Calculated properties

| crystal | symmetry | method | remark | bulk over shear modulus | longitudinal sound speed [km/s] | transverse sound speed [km/s] | mean sound speed [km/s] | Debye temperature [K] | minimum lattice thermal conductivity [W/(m K)] |
|---|---|---|---|---|---|---|---|---|---|
| TaAg3Te4 | P-43m | r²SCAN+rVV10 | - | 2.14 | 2.36 | 1.27 | 1.41 | 132 | 0.27 |
| Ni2TaGa | P63/mmc | DFT (r2SCAN) | metallic, and in good metals electrons carry most of the heat | 2.19 | 5.46 | 2.91 | 3.25 | 409 | 1.1 |
| Na2Al(OH)4Cl | P4/nmm | DFT (r2SCAN) | - | 1.86 | 5.39 | 3.01 | 3.36 | 439 | 1.2 |
| V3Y2O9 | P21 | r²SCAN+U | - | 1.85 | 7.50 | 4.21 | 4.68 | 620 | 1.7 |
| AuY2Si3 | Fmmm | DFT (r2SCAN) | metallic, and in good metals electrons carry most of the heat | 1.65 | 5.55 | 3.21 | 3.57 | 392 | 0.91 |
| WO5P | P212121 | r²SCAN+U | - | 1.14 | 5.24 | 3.33 | 3.66 | 454 | 1.1 |
| Al4FeSc2Ge2 | I4/mmm | DFT (r2SCAN) | metallic, and in good metals electrons carry most of the heat | 1.60 | 6.48 | 3.78 | 4.19 | 486 | 1.2 |
| InAu2Ca | Fm-3m | DFT (r2SCAN) | metallic, and in good metals electrons carry most of the heat | 3.82 | 3.02 | 1.33 | 1.50 | 161 | 0.41 |
| Ta2Ba3S8 | R-3m | r²SCAN+rVV10 | - | 2.49 | 3.74 | 1.91 | 2.14 | 211 | 0.46 |
| Sr4NaSb3O12 | P21/c | DFT (r2SCAN) | - | 1.86 | 6.08 | 3.40 | 3.78 | 475 | 1.3 |
| radium chloride | Fm-3m | r²SCAN+rVV10 | - | 2.67 | 3.19 | 1.59 | 1.79 | 163 | 0.33 |
| Ga4PdIr3Y2 | P-4m2 | DFT (r2SCAN) | metallic, and in good metals electrons carry most of the heat | 4.85 | 4.24 | 1.70 | 1.93 | 220 | 0.62 |
| Ta4Nb5W | P4/mmm | DFT (r2SCAN) | metallic, and in good metals electrons carry most of the heat | 4.00 | 4.53 | 1.96 | 2.22 | 253 | 0.69 |
| In2Hf6N | P-3m1 | DFT (r2SCAN) | metallic, and in good metals electrons carry most of the heat | 2.17 | 4.08 | 2.18 | 2.43 | 269 | 0.65 |
| Y6ScIn5 | Immm | DFT (r2SCAN) | metallic, and in good metals electrons carry most of the heat | 2.16 | 4.03 | 2.15 | 2.41 | 239 | 0.52 |
| Zn12CoMg | C2/m | DFT (r2SCAN) | metallic, and in good metals electrons carry most of the heat | 2.27 | 4.51 | 2.37 | 2.65 | 326 | 0.88 |